Computed values

manganese platinum phosphide MnPtP (P6̄2m); PBE; E_form: -0.4 eV/atom
ordered Ga₀.₅Al₀.₅As (P3m1); LDA; E_form: -0.4 eV/atom
barium vanadium oxide BaV₄O₈ (C2/m); PBE+U; E_form: -2.6 eV/atom
Pb2TiSnO6 (Pmm2); r2SCAN (remark: doubtful: it includes the strain energy of another functional's geometry); E_form: -2.1 eV/atom